Calculated properties

We ran r2SCAN meta-GGA on an O atom (bonded to 2 In, 1 Ga and 1 Zn at 1.89 to 2.23 Å) in amorphous InGaZnO4 of low density (4.75 g/cm³) (defect-free, quenched sample 8) (remark: such values missed their lab check; a learned potential made the glass) and found that its ¹⁷O QCC (C_Q) is -1.52 MHz and its EFG tensor asymmetry is 0.11.